formula, case, method, remark, result
*MoOCl₄ → *MoOCl₃ + *Cl on Mo(110) predosed with chlorine to 8.0 atoms nm⁻², simulation cell of 1.12 nm² in the surface plane, harmonic transition-state theory on RPBE//rev-vdW-DF2, "the layer rearranges into a higher form than its reference, and a lower one may exist; any barrier to entering the layer is left out; only an estimate, as no saddle converged", "log10 of the reactive sticking coefficient at 300 °C, neglecting site blocking by the layer -20.0"
elementary step Co(CO)₃(NO)* → Co(CO)₂(NO)* + CO* on CoSi(100) (Co/Si termination) precovered with 3.4 CO per nm², simulation cell of 1.17 nm² in the surface plane, harmonic transition-state theory on r2SCAN+rVV10//rev-vdW-DF2, "the same calculation in rev-vdW-DF2 missed its lab check on clean surfaces' barriers; no saddle, as the path falls straight to the products; the slab's lower magnetic state isn't used; may be too fast, as any rise to the separated fragments isn't counted; further bonds break past the saddle", "log10 of the reactive sticking coefficient at 300 °C, neglecting site blocking by the layer 0.0"
reaction Ru(CH2CHCHCH2)(PhEt)* → Ru(cyclo[C(CH2CH2)CHCHCHCHCH])(CH2CHCHCH2)* + H* on Ru(10-15) precovered with 5.9 NH per nm², "1.69 nm² cell, PhEt: ethylbenzene", harmonic transition-state theory on RPBE//rev-vdW-DF2, "the barrier may be far too high, as the path may not begin at the reactant's lowest pose; the layer rearranges into a higher form than its reference, and a lower one may exist; the search may have missed a lower arrangement of the layer; may be too fast, as any rise to the separated fragments isn't counted", "log10 of the reactive sticking coefficient at 300 °C, neglecting site blocking by the layer -21.0"
CoH(PF₃)₄(a) → Co(PF₃)₄(a) + H(a) on Si-terminated CoSi₂(111) predosed to a coverage of 4.7 I atoms/nm², simulation cell of 1.49 nm² in the surface plane, harmonic transition-state theory on RPBE//rev-vdW-DF2, "may be too fast, as any rise to the separated fragments isn't counted", "log10 of the reactive sticking coefficient at 300 °C, neglecting site blocking by the layer -23.6"
Al(CH₃)₂Cl* → Al(CH₃)₂* + Cl* on the Al-terminated Al₃Ti(110) surface with 3.6 N(CH₃)₂/nm² preadsorbed, simulation cell of 1.4 nm² in the surface plane, harmonic transition-state theory on r2SCAN+rVV10//rev-vdW-DF2, "the same calculation in rev-vdW-DF2 missed its lab check on clean surfaces' barriers; the layer rearranges into a higher form than its reference, and a lower one may exist; any barrier to entering the layer is left out; may be too fast, as any rise to the separated fragments isn't counted", "log10 of the reactive sticking coefficient at 300 °C, neglecting site blocking by the layer -5.2"
reaction Ru(EtCp)2* → Ru(cyclo[C(CHCH3)CHCHCHCH])(EtCp)* + H* on Al-terminated RuAl(100) precovered with 1.9 CH3CH(CH2)CH3 per nm², simulation cell of 1.61 nm² in the surface plane, harmonic transition-state theory on r2SCAN+rVV10//rev-vdW-DF2, "the same calculation in rev-vdW-DF2 missed its lab check on clean surfaces' barriers; any barrier to entering the layer is left out; may be too fast, as any rise to the separated fragments isn't counted", "log10 of the reactive sticking coefficient at 300 °C, neglecting site blocking by the layer -5.2"
Ir(acac)3* ⟶ Ir(CH₃C(O)CC(CH₃)O)(acac)2* + H* over Ir(211) at a precoverage of 5.5 NH nm⁻², "1.82 nm² cell, acac: acetylacetonate", harmonic transition-state theory on r2SCAN+rVV10//rev-vdW-DF2, "the same calculation in rev-vdW-DF2 missed its lab check on clean surfaces' barriers; the layer rearranges into a higher form than its reference, and a lower one may exist; the search may have missed a lower arrangement of the layer; any barrier to entering the layer is left out; may be too fast, as any rise to the separated fragments isn't counted", "log10 of the reactive sticking coefficient at 300 °C, neglecting site blocking by the layer 0.0"
reaction HI* → H* + I* on Rh(111) precovered with 2.5 Me-amd per nm², "1.57 nm² cell, Me-amd: N,N'-dimethylacetamidinate", harmonic transition-state theory on RPBE//rev-vdW-DF2, any barrier to entering the layer is left out; the saddle is mainly another motion than the bond's breaking, "log10 of the reactive sticking coefficient at 300 °C, neglecting site blocking by the layer -5.3"
NbBr₅(a) → NbBr₄(a) + Br(a) on Si-terminated NbSi₂(101̄2) predosed to a coverage of 7.8 Cl atoms/nm², simulation cell of 1.53 nm² in the surface plane, harmonic transition-state theory on r2SCAN+rVV10//rev-vdW-DF2, "the same calculation in rev-vdW-DF2 missed its lab check on clean surfaces' barriers; the layer has a lower arrangement that the search missed; the surface itself rearranges; the layer rearranges into a higher form than its reference, and a lower one may exist; any barrier to entering the layer is left out; may be too fast, as any rise to the separated fragments isn't counted", "log10 of the reactive sticking coefficient at 300 °C, neglecting site blocking by the layer -3.3"
reaction Cu(Me-amd)* → Cu* + Me-amd* on Al-terminated θ-CuAl2(001) precovered with 21.9 Cu per nm², "1.46 nm² cell, Me-amd: N,N'-dimethylacetamidinate", harmonic transition-state theory on RPBE//rev-vdW-DF2, "the layer has a lower arrangement that the search missed; the barrier may be too high, as the path starts above the reactants' lowest state; the surface itself rearranges; counts from the reactant's rearranged layer; the top may be too high, as its layer is in a higher form than the reactant's; the layer is metastable; may be too fast, as any rise to the separated fragments isn't counted", base-10 logarithm of the reactive sticking coefficient at 300 °C 0.0
reaction Al(C₂H₅)₃* → Al(C₂H₅)₂* + C₂H₅* on Al/Rh-terminated RhAl(110) precovered with 5.9 Cl per nm², simulation cell of 1.01 nm² in the surface plane, harmonic transition-state theory on r2SCAN+rVV10//rev-vdW-DF2, "the same calculation in rev-vdW-DF2 missed its lab check on clean surfaces' barriers; the saddle has no imaginary mode on a rigid slab; the layer rearranges into a higher form than its reference, and a lower one may exist; any barrier to entering the layer is left out; may be too fast, as any rise to the separated fragments isn't counted", "log10 of the reactive sticking coefficient at 300 °C, neglecting site blocking by the layer -1.1"
elementary step Si₂H₆* → 2 SiH₃* on a NiSi₂(111) slab with Si termination and 5.2 CH₂CHCH₂/nm² precoverage, simulation cell of 1.15 nm² in the surface plane, harmonic transition-state theory on optB88-vdW//rev-vdW-DF2, "the same calculation in rev-vdW-DF2 missed its lab check on clean surfaces' barriers; the layer has a lower arrangement that the search missed; the surface itself rearranges; counts from the reactant's rearranged layer; the search may have missed a lower arrangement of the layer; no saddle, and the path may rise further", "log10 of the reactive sticking coefficient at 300 °C, neglecting site blocking by the layer -21.0"
Al(CH₃CH(CH₂)CH₃)3* → Al(CH₃CH(CH₂)CH₃)2* + CH₃CH(CH₂)CH₃* step on Al₃Sc(111) with mixed Al/Sc termination and a preadsorbed I layer of 5.4 atoms nm⁻², simulation cell of 2.03 nm² in the surface plane, harmonic transition-state theory on RPBE//rev-vdW-DF2, "the saddle has no imaginary mode on a rigid slab; any barrier to entering the layer is left out; may be too fast, as any rise to the separated fragments isn't counted", "log10 of the reactive sticking coefficient at 300 °C, neglecting site blocking by the layer -27.6"